Simulation summary

According to r2SCAN, C3TaZr2 [I4/mmm] has a density of electronic states at ε_F of 0.21 per eV per atom.
At the r2SCAN level, NiRh4Zn5 [P4/mmm] shows a density of electronic states at ε_F of 0.41 per eV per atom.
At the r2SCAN level, B2OsSc [Pnma] shows a density of electronic states at ε_F of 0.32 per eV per atom.
According to r²SCAN+rVV10, AuSeTe2Y4 [P2/m] has a density of electronic states at ε_F of 0.56 per eV per atom.
At the r2SCAN level, Sr3Au3Sn2 [Cmcm] shows a density of electronic states at ε_F of 0.54 per eV per atom.
According to r2SCAN, Al2IrMn4Ni [P-4m2] has a density of electronic states at ε_F of 0.45 per eV per atom.
At the r2SCAN level, IrSe2 [C2/m] shows a density of electronic states at ε_F of 0.22 per eV per atom.
At the r2SCAN level, Ti4Nb2Sn3C3 [C2/c] shows a density of electronic states at ε_F of 0.49 per eV per atom.